Computed values

When MoSe6Zr3 (space group R-3) is calculated with r2SCAN, the electronic density of states near the Fermi level (within about 0.2 eV) is 0.437 states/eV per atom, the spin polarisation in the vicinity of the Fermi level is 5.16 % and the largest local spin magnetic moment μ_spin is 1.647 Bohr magnetons.